r²SCAN gives a (0001)-oriented surface of BaCa$_{2}$V$_{2}$O$_{8}$ [R$\bar{3}$, no. 148] (Ca termination above 3 O) an outward displacement of the outermost Ca atoms relative to the slab centre of -0.31 Å.

r²SCAN predicts that a (01$\bar{1}$2)-oriented surface of glaserite-type K$_{3}$YV$_{2}$O$_{8}$ (O termination above KO) has an outward displacement of the outermost O atoms relative to the slab centre of -0.04 Å.

r2SCAN+rVV10 gives a (010)-oriented surface of Zn$_{3}$Te$_{2}$Se [Cc, no. 9] (Zn$_{2}$TeSe termination above Zn) an outward displacement of the outermost Te atoms relative to the slab centre of 0.25 Å, an outward displacement of the outermost Zn atoms relative to the slab centre of -0.52 Å and an outward displacement of the outermost Se atoms relative to the slab centre of 0.11 Å.

r2SCAN+U+rVV10 gives a (10$\bar{1}$)-oriented surface of CsTi$_{2}$Cl$_{7}$ [P2$_{1}$/m, no. 11] (Cl termination above 2 Cl) an outward displacement of the outermost Cl atoms relative to the slab centre of 0.02 Å.